[r²SCAN+D3(BJ)-ATM] RbLuO2 [P63/mmc]: lowest optical phonon at the zone centre (negative if imaginary) = 41.21 cm⁻¹, mean electronic relative permittivity = 3.566, long-wavelength refractive index (mean over directions) = 1.888, birefringence (extraordinary less ordinary index) = -0.094
[PET-OMat-S (machine-learned potential)] triclinic Ga2ZnSTeSe2 [P1]: transverse speed of sound in a polycrystal = 2.203 km/s, elastic Debye temperature = 245.6 K
[r2SCAN] triclinic ordered Zn0.25Cd0.75S0.25Se0.5Te0.25 [P1]: mean electron effective mass = 0.11 electron masses
[MS-PBEl] rhombohedral Bi2HfBa [R-3m], under biaxial strain of +1% in the (0001) plane: volume = 34 Å³ per atom